First-principles data

Calculations on a Ga atom (neighbours O at 1.83, 1.86 and 1.97 Å; nearest metal Zn at 2.68 Å; 1.58 Å from the defect) with the most spin in its sphere at an O vacancy (charge +1; the missing O was bonded to 1 Ga and 2 Zn; nearest metals Ga at 1.6 Å, Zn at 1.8 Å, Zn at 2.3 Å, Ga at 3.1 Å and Ga at 3.5 Å) in amorphous gallium zinc oxide with an atomic Ga:Zn ratio of 1:1 with DFT-r2SCAN (remark: not checked against measurements; a learned potential made the glass; this method's Ga and In couplings were 30 to 70% too small in two measured radicals; the isotropic part lacks core polarization; this form is never the stable one in HSE06) yield an A_iso(⁶⁹Ga) of 1996 MHz, a smallest-magnitude principal component of the ⁶⁹Ga HFC tensor of 1921 MHz, a principal value of A(⁶⁹Ga) with the second-largest magnitude of 1923 MHz and a principal value of A(⁶⁹Ga) with the largest magnitude of 2143 MHz. Calculations on a Ga atom (neighbours O at 1.80, 1.85 and 1.88 Å; nearest metal Ga at 2.73 Å; 1.9 Å from the defect) at an O vacancy (charge +1; the missing O was bonded to 2 In and 2 Ga; nearest metals Ga at 1.8 Å, Ga at 1.9 Å, In at 2.2 Å, In at 2.4 Å and Ga at 3.5 Å) in amorphous indium gallium zinc oxide with an atomic ratio of In:Ga:Zn = 3:2:1 with HSE06 on r²SCAN geometries (remark: not checked against measurements; a learned potential made the glass; this method's Ga and In couplings were 30 to 70% too small in two measured radicals; the isotropic part lacks core polarization; this form is never the stable one in HSE06) yield an A_iso(⁶⁹Ga) of 486 MHz, a smallest-magnitude principal component of the ⁶⁹Ga HFC tensor of 433 MHz, a principal value of A(⁶⁹Ga) with the second-largest magnitude of 442 MHz and a principal value of A(⁶⁹Ga) with the largest magnitude of 584 MHz. With HSE06 on r²SCAN geometries, we obtain for a Ga atom (neighbours O at 1.83, 1.87, 1.91 and 1.97 Å; nearest metal Zn at 3.14 Å; 4.42 Å from the defect) at an O vacancy (charge +1; the missing O was bonded to 2 Ga and 1 Zn; nearest metals Ga at 1.7 Å, Ga at 1.7 Å, Zn at 2.0 Å, Zn at 3.1 Å and Zn at 3.5 Å) in amorphous indium gallium zinc oxide with an atomic ratio of In:Ga:Zn = 1:3:6 (remark: not checked against measurements; a learned potential made the glass; this method's Ga and In couplings were 30 to 70% too small in two measured radicals; the isotropic part lacks core polarization; this form is never the stable one in HSE06) an A_iso(⁶⁹Ga) of 146 MHz, a smallest-magnitude principal component of the ⁶⁹Ga HFC tensor of 140 MHz, a principal value of A(⁶⁹Ga) with the second-largest magnitude of 141 MHz and a principal value of A(⁶⁹Ga) with the largest magnitude of 155 MHz. Calculations on a Ga atom (neighbours O at 1.85, 1.89, 1.92, 1.97 and 2.11 Å; nearest metal Ga at 2.91 Å; 4.99 Å from the defect) at an O vacancy (charge +1; the missing O was bonded to 1 In and 3 Ga; nearest metals Ga at 1.9 Å, Ga at 2.2 Å, Ga at 2.3 Å, In at 2.5 Å and Ga at 3.4 Å) in amorphous indium gallium oxide with an atomic In:Ga ratio of 1:5 with HSE06 on r²SCAN geometries (remark: not checked against measurements; a learned potential made the glass; this method's Ga and In couplings were 30 to 70% too small in two measured radicals; the isotropic part lacks core polarization; this form is never the stable one in HSE06) yield an A_iso(⁶⁹Ga) of 96.0 MHz, a smallest-magnitude principal component of the ⁶⁹Ga HFC tensor of 93.0 MHz, a principal value of A(⁶⁹Ga) with the second-largest magnitude of 93.0 MHz and a principal value of A(⁶⁹Ga) with the largest magnitude of 102 MHz. With HSE06 on r²SCAN geometries, we obtain for a Ga atom (neighbours O at 1.81, 1.87, 1.97 and 2.17 Å; nearest metal Ga at 2.98 Å; 1.86 Å from the defect) at an O vacancy (charge +1; the missing O was bonded to 3 Ga; nearest metals Ga at 1.7 Å, Ga at 1.9 Å, Ga at 2.5 Å, Ga at 3.0 Å and Ga at 3.5 Å) in amorphous-phase Ga₂O₃ (remark: not checked against measurements; a learned potential made the glass; this method's Ga and In couplings were 30 to 70% too small in two measured radicals; the isotropic part lacks core polarization; this form is never the stable one in HSE06) an A_iso(⁶⁹Ga) of 627 MHz, a smallest-magnitude principal component of the ⁶⁹Ga HFC tensor of 582 MHz, a principal value of A(⁶⁹Ga) with the second-largest magnitude of 586 MHz and a principal value of A(⁶⁹Ga) with the largest magnitude of 713 MHz. With DFT-r2SCAN, we obtain for a Ga atom (neighbours O at 1.82, 1.85, 1.87 and 1.91 Å; nearest metal Ga at 3.04 Å; 4.22 Å from the defect) at an O vacancy (charge +1; the missing O was bonded to 1 In and 2 Ga; nearest metals Ga at 2.2 Å, In at 2.3 Å, Ga at 2.9 Å, In at 2.9 Å and Zn at 3.6 Å) in amorphous InGaZnO4 (remark: not checked against measurements; a learned potential made the glass; this method's Ga and In couplings were 30 to 70% too small in two measured radicals; the isotropic part lacks core polarization; this form is never the stable one in HSE06) an A_iso(⁶⁹Ga) of 57.0 MHz, a smallest-magnitude principal component of the ⁶⁹Ga HFC tensor of 54.0 MHz, a principal value of A(⁶⁹Ga) with the second-largest magnitude of 54.3 MHz and a principal value of A(⁶⁹Ga) with the largest magnitude of 62.9 MHz. Calculations on a Ga atom (neighbours O at 1.85, 1.88 and 1.90 Å; nearest metal Ga at 2.97 Å; 1.68 Å from the defect) with the most spin in its sphere at an O vacancy (charge +1; the missing O was bonded to 3 Ga; nearest metals Ga at 1.7 Å, Ga at 1.8 Å, Ga at 2.3 Å, Ga at 3.4 Å and Ga at 3.4 Å) in amorphous gallium zinc oxide with an atomic Ga:Zn ratio of 5:1 with HSE06 on r²SCAN geometries (remark: not checked against measurements; a learned potential made the glass; this method's Ga and In couplings were 30 to 70% too small in two measured radicals; the isotropic part lacks core polarization; this form is never the stable one in HSE06) yield an A_iso(⁶⁹Ga) of 2104 MHz, a smallest-magnitude principal component of the ⁶⁹Ga HFC tensor of 2032 MHz, a principal value of A(⁶⁹Ga) with the second-largest magnitude of 2034 MHz and a principal value of A(⁶⁹Ga) with the largest magnitude of 2246 MHz. Calculations on a Ga atom (neighbours O at 1.78, 1.83, 1.88 and 1.90 Å; nearest metal Ga at 2.97 Å; 4.34 Å from the defect) at an O vacancy (charge +1; the missing O was bonded to 3 Ga; nearest metals Ga at 1.8 Å, Ga at 1.8 Å, Ga at 2.6 Å, Ga at 3.5 Å and Ga at 3.5 Å) in amorphous gallium zinc oxide with an atomic Ga:Zn ratio of 2:1 with HSE06 on r²SCAN geometries (remark: not checked against measurements; a learned potential made the glass; this method's Ga and In couplings were 30 to 70% too small in two measured radicals; the isotropic part lacks core polarization; this form is never the stable one in HSE06) yield an A_iso(⁶⁹Ga) of 51.9 MHz, a smallest-magnitude principal component of the ⁶⁹Ga HFC tensor of 49.2 MHz, a principal value of A(⁶⁹Ga) with the second-largest magnitude of 49.5 MHz and a principal value of A(⁶⁹Ga) with the largest magnitude of 56.8 MHz. With LAK on r²SCAN geometries, we obtain for a Ga atom (neighbours O at 1.80, 1.88, 1.88 and 1.89 Å; nearest metal Ga at 2.90 Å; 2.35 Å from the defect) at an O vacancy holding two H (charge +1; as H2; the missing O was bonded to 2 In, 1 Ga and 1 Zn; nearest metals Zn at 2.3 Å, In at 2.3 Å, In at 2.5 Å, Ga at 2.5 Å and In at 3.3 Å) in amorphous In-Ga-Zn oxide (In:Ga:Zn = 1:2:1) (remark: not checked against measurements; a learned potential made the glass; the isotropic part lacks core polarization; this form is never the stable one in HSE06) an A_iso(⁶⁹Ga) of 54.6 MHz, a smallest-magnitude principal component of the ⁶⁹Ga HFC tensor of 48.8 MHz, a principal value of A(⁶⁹Ga) with the second-largest magnitude of 49.8 MHz and a principal value of A(⁶⁹Ga) with the largest magnitude of 65.1 MHz. With LAK on r²SCAN geometries, we obtain for a Ga atom (neighbours O at 1.86, 1.92, 1.95, 1.99 and 2.02 Å; nearest metal Ga at 2.83 Å; 2.03 Å from the defect) at an O vacancy (charge +1; the missing O was bonded to 3 Ga; nearest metals Ga at 1.7 Å, Ga at 2.0 Å, Ga at 2.1 Å, Ga at 2.8 Å and Ga at 3.4 Å) in amorphous In-Ga-Zn oxide (In:Ga:Zn = 1:4:1) (remark: not checked against measurements; a learned potential made the glass; the isotropic part lacks core polarization; this form is never the stable one in HSE06) an A_iso(⁶⁹Ga) of 60.0 MHz, a smallest-magnitude principal component of the ⁶⁹Ga HFC tensor of 51.0 MHz, a principal value of A(⁶⁹Ga) with the second-largest magnitude of 51.0 MHz and a principal value of A(⁶⁹Ga) with the largest magnitude of 77.0 MHz. With HSE06 on r²SCAN geometries, we obtain for a Ga atom (neighbours O at 1.85, 1.86 and 1.87 Å; nearest metal In at 3.02 Å; 1.77 Å from the defect) with the most spin in its sphere at an O vacancy holding one H (charge 0; as H on metal; the missing O was bonded to 3 Ga; nearest metals Ga at 1.8 Å, In at 2.0 Å, Ga at 2.7 Å, Ga at 3.3 Å and Ga at 3.4 Å) in amorphous In-Ga oxide (In:Ga = 1:1) (remark: not checked against measurements; a learned potential made the glass; this method's Ga and In couplings were 30 to 70% too small in two measured radicals; the isotropic part lacks core polarization; this form is never the stable one in HSE06) an A_iso(⁶⁹Ga) of 1485 MHz, a smallest-magnitude principal component of the ⁶⁹Ga HFC tensor of 1415 MHz, a principal value of A(⁶⁹Ga) with the second-largest magnitude of 1417 MHz and a principal value of A(⁶⁹Ga) with the largest magnitude of 1623 MHz. With LAK on r²SCAN geometries, we obtain for a Ga atom (neighbours O at 1.83, 1.85 and 1.88 Å; nearest metal Zn at 2.68 Å; 3.48 Å from the defect) with the most spin in its sphere at an O vacancy holding one H (charge 0; as H on metal; the missing O was bonded to 2 Ga and 2 Zn; nearest metals Ga at 1.8 Å, Zn at 2.6 Å, Zn at 2.8 Å, Zn at 3.3 Å and Ga at 3.4 Å) in amorphous gallium zinc oxide with an atomic Ga:Zn ratio of 1:2 (remark: not checked against measurements; a learned potential made the glass; the isotropic part lacks core polarization; this form is never the stable one in HSE06) an A_iso(⁶⁹Ga) of 1479 MHz, a smallest-magnitude principal component of the ⁶⁹Ga HFC tensor of 1404 MHz, a principal value of A(⁶⁹Ga) with the second-largest magnitude of 1405 MHz and a principal value of A(⁶⁹Ga) with the largest magnitude of 1627 MHz. With HSE06 on r²SCAN geometries, we obtain for the metal with the most spin at an O vacancy (charge +1) in amorphous indium gallium zinc oxide with an atomic ratio of In:Ga:Zn = 1:1:2 (remark: not checked against measurements; a learned potential made the glass; this method's Ga and In couplings were 30 to 70% too small in two measured radicals; the isotropic part lacks core polarization; such forms are almost never the stable ones; some sites may ionize in a larger cell; some sites aren't minima in HSE06) an isotropic ⁶⁹Ga hyperfine coupling (mean over 17 sites where that is Ga) of 1359 MHz, an isotropic ⁶⁹Ga hyperfine coupling (lowest of 17 sites where that is Ga) of 743 MHz, an isotropic ⁶⁹Ga hyperfine coupling (highest of 17 sites where that is Ga) of 2078 MHz and a scatter (1σ) of the isotropic ⁶⁹Ga hyperfine coupling (over 17 sites where that is Ga) of 420 MHz.